First-principles data

We ran ωB97M-V//ωB97X-D3(BJ) on the gas-phase dissociation TiCpBr⁻ → TiCp + Br⁻ (remark: not checked against measurements; a ground state's spin is unsure) and found that its dissociation energy at 0 K is 2.16 eV.

When the gas-phase reaction GaH2(SH) → GaH + H2S is calculated with CCSD(T)//PBE0-D3(BJ) (remark: not checked against measurements), the reaction enthalpy at 298 K is 150.8 kJ/mol.

When an O atom (bonded to 2 Ga and 1 Zn at 1.82 to 1.99 Å) in amorphous indium gallium zinc oxide with an atomic ratio of In:Ga:Zn = 1:3:2 (defect-free, quenched sample 5) is calculated with HSE06 on r2SCAN geometries (remark: such values missed their lab check; a learned potential made the glass), the quadrupole coupling C_Q of ¹⁷O is 4.60 MHz.

We ran rev-vdW-DF2 on breakdown of SiF2(CH3)2 already adsorbed on tungsten (110) into SiF2CH3* and CH3* (remark: the saddle is mainly another motion than the bond's breaking) and found that its C-Si distance in the transition state (breaking bond) is 1.93 Å, its magnitude of the transition state's imaginary frequency (rigid slab) is 77 cm-1, its net Bader charge on the adsorbate in the transition state is -0.52 e and its zero-point correction to the forward barrier is -0.07 eV.